Crystal; Space group; System; Functional; Result
MgAl2GeN4; I-42m; +3% biaxial strain in the (100) plane; HSE06+BSE; BSE refractive index at 589 nm 2.311
CuAl2PS2; I-4m2, tetragonal; -; DFT (r2SCAN); direction-averaged hole mass m_h (harmonic mean) 0.737 m₀